{"formula": "methylated amorphous SiO2 with 2.8 Si-CH3/nm² and 1.4 OH/nm² (model of SiOCH)", "case": "reaction O-H* + SiMe(NMe2)3 → O-SiMe(NMe2)2* + HNMe2 (SiMe(NMe2)3 = tris(dimethylamino)(methyl)silane), 1.45 nm² supercell, gas pressure 10 Pa", "xc": "transition-state theory on ωB97M-V//r2SCAN+rVV10", "remark": "r2SCAN+rVV10 missed its lab check on sticking probabilities; one patch of a glass that a learned potential made; the slab may have a lower form", "log10 of the net rate per site in s⁻¹ at 150 °C, ignoring competing reactions": -1.3, "log10 of the net rate per site in s⁻¹ at 250 °C, ignoring competing reactions": -1.8, "log10 of the net rate per site in s⁻¹ at 350 °C, ignoring competing reactions": -2.1, "log10 of the net rate per site in s⁻¹ at 450 °C, ignoring competing reactions": -2.3}
{"formula": "a-HfO2 with an OH site density of 6.7 sites/nm²", "case": "reaction Hhfac → hfac* + H* (by O-H scission; Hhfac = hexafluoroacetylacetone (enol)), 1.19 nm² supercell, gas pressure 10 Pa", "xc": "transition-state theory on optB88-vdW//r2SCAN+rVV10", "remark": "r2SCAN+rVV10 missed its lab check on sticking probabilities; no saddle was found; one patch of a glass that a learned potential made; the product can fall back, so it assumes a further step that takes 1 s", "log10 of the net rate per site in s⁻¹ at 150 °C, ignoring competing reactions": 4.2, "log10 of the net rate per site in s⁻¹ at 250 °C, ignoring competing reactions": 1.7, "log10 of the net rate per site in s⁻¹ at 350 °C, ignoring competing reactions": -0.9, "log10 of the net rate per site in s⁻¹ at 450 °C, ignoring competing reactions": -2.7}
{"formula": "TiN(111), with a full layer of O in the places of the next N, and H on one O in three", "case": "reaction O-H* + SiMe2(NMe2)2 → O-SiMe2(NMe2)* + HNMe2 (SiMe2(NMe2)2 = bis(dimethylamino)dimethylsilane), 0.93 nm² cell, gas at 10 Pa", "xc": "transition-state theory on r2SCAN+rVV10", "remark": "this method missed its lab check on sticking probabilities; from a constrained structure, not a true saddle; with estimated vibrations", "log10 of the net rate per site in s⁻¹ at 150 °C, ignoring competing reactions": -6.3, "log10 of the net rate per site in s⁻¹ at 250 °C, ignoring competing reactions": -5.4, "log10 of the net rate per site in s⁻¹ at 350 °C, ignoring competing reactions": -4.8, "log10 of the net rate per site in s⁻¹ at 450 °C, ignoring competing reactions": -4.3}
{"formula": "β-Si3N4(0001) with 6.0 Si-H and 6.0 NH per nm²", "case": "reaction aniline → NHPh* + H* (by N-H scission, opening one of the surface's Si-N bonds), 1.50 nm² cell, gas at 10 Pa", "xc": "transition-state theory on r2SCAN+rVV10", "remark": "this method missed its lab check on sticking probabilities; the product can fall back, so it assumes a further step that takes 1 s; with estimated vibrations", "log10 of the net rate per site in s⁻¹ at 150 °C, ignoring competing reactions": -26.8, "log10 of the net rate per site in s⁻¹ at 250 °C, ignoring competing reactions": -24.3, "log10 of the net rate per site in s⁻¹ at 350 °C, ignoring competing reactions": -22.6, "log10 of the net rate per site in s⁻¹ at 450 °C, ignoring competing reactions": -21.4}
{"formula": "a-Al2O3 with an OH site density of 7.2 sites/nm²", "case": "reaction Mo(CO)6 → Mo(CO)5* + CO at a full inhibitor layer of benzotriazole (bound by benzotriazole + OH* → C6H4N3* + H2O; 3.6 per nm²), 1.11 nm² supercell, gas pressure 10 Pa", "xc": "transition-state theory on optB88-vdW//r2SCAN+rVV10", "remark": "not checked against measurements; from a constrained structure, not a true saddle; one patch of a glass that a learned potential made; the final products' energy is unknown; the slab has a lower form; with estimated vibrations", "log10 of the net rate per site in s⁻¹ at 150 °C, ignoring competing reactions": -64.9, "log10 of the net rate per site in s⁻¹ at 250 °C, ignoring competing reactions": -52.5, "log10 of the net rate per site in s⁻¹ at 350 °C, ignoring competing reactions": -44.1}
{"formula": "bare Ru(0001) surface", "case": "reaction phenol → OPh* + H* (by O-H scission), 1.01 nm² supercell, gas pressure 10 Pa", "xc": "transition-state theory on optB88-vdW//r2SCAN+rVV10", "remark": "r2SCAN+rVV10 missed its lab check on sticking probabilities", "log10 of the net rate per site in s⁻¹ at 150 °C, ignoring competing reactions": 4.4, "log10 of the net rate per site in s⁻¹ at 250 °C, ignoring competing reactions": 4.4, "log10 of the net rate per site in s⁻¹ at 350 °C, ignoring competing reactions": 4.3, "log10 of the net rate per site in s⁻¹ at 450 °C, ignoring competing reactions": 4.3}
{"formula": "bare W(110) surface", "case": "reaction C11H19O2* + H2O → Hthd + OH* at a full inhibitor layer of 2,2,6,6-tetramethyl-3,5-heptanedione (enol) (bound by Hthd → C11H19O2* + ½ H2; 1.3 per nm²), 1.48 nm² supercell, gas pressure 10 Pa", "xc": "transition-state theory on r2SCAN+rVV10", "remark": "this method missed its lab check on layers' densities and losses; a higher saddle may lie on the way", "log10 of the net rate per site in s⁻¹ at 150 °C, ignoring competing reactions": -25.0, "log10 of the net rate per site in s⁻¹ at 250 °C, ignoring competing reactions": -18.6, "log10 of the net rate per site in s⁻¹ at 350 °C, ignoring competing reactions": -14.2, "log10 of the net rate per site in s⁻¹ at 450 °C, ignoring competing reactions": -11.0}